Computed values

At the r²SCAN+rVV10//rev-vdW-DF2 level, MoO(CH₂CHCH₂)* dissociation to Mo(CH₂CHCH₂)* + O* at the (110) surface of molybdenum (remark: the same calculation in rev-vdW-DF2 missed its lab check) shows an activation energy (Ea) relative to the adsorbed reactant state of 0.92 eV.
According to rev-vdW-DF2, the reaction Ni(CO)3* → Ni(CO)2* + CO* on Al/Ni-terminated NiAl(110) precovered with 5.3 Al(CH3) per nm² (0.94 nm² cell) (remark: this method missed its lab check on clean surfaces' barriers; the barrier may be too low, as DFT didn't follow the whole path) has an activation energy (Ea) relative to the adsorbed reactant state of 0.30 eV, a reverse Ea relative to isolated adsorbed products of 1.08 eV and a transition-state energy relative to that on the clean surface, both referenced to the gas phase of 0.23 eV.
At the RPBE//rev-vdW-DF2 level, the reaction Mo(N(CH3)2)N* → Mo(N(CH3)2)* + N* on Mo/N-terminated β-Mo2N(001) shows an activation energy (Ea) relative to the adsorbed reactant state of 1.43 eV.
At the r²SCAN+rVV10//rev-vdW-DF2 level, CCOH* dissociation to CCO* + H* at the (111) surface of copper (remark: the same calculation in rev-vdW-DF2 missed its lab check) shows an activation energy (Ea) relative to the adsorbed reactant state of 0.63 eV.
At the optB88-vdW//rev-vdW-DF2 level, CNH₂(ads) → NH₂(ads) + C(ads) on Ru(101̄5) (remark: the same calculation in rev-vdW-DF2 missed its lab check) shows an activation energy (Ea) relative to the adsorbed reactant state of 0.96 eV.
According to r²SCAN+rVV10//rev-vdW-DF2, the reaction CH* → C* + H* on Si-terminated hexagonal MoSi2(10-11) (remark: the same calculation in rev-vdW-DF2 missed its lab check) has an activation energy (Ea) relative to the adsorbed reactant state of 1.70 eV.
At the optB88-vdW//rev-vdW-DF2 level, PO* → O* + P* on Si-terminated NbSi₂(101̄2) (remark: the same calculation in rev-vdW-DF2 missed its lab check) shows an activation energy (Ea) relative to the adsorbed reactant state of 0.12 eV.
According to optB88-vdW//rev-vdW-DF2, CO₂(a) → CO(a) + O(a) on the (110) face of CsCl-prototype RuSi terminated by both Ru and Si (remark: the same calculation in rev-vdW-DF2 missed its lab check) has an activation energy (Ea) relative to the adsorbed reactant state of 0.31 eV and an apparent activation barrier, referenced to the gas-phase reactant of 0.09 eV.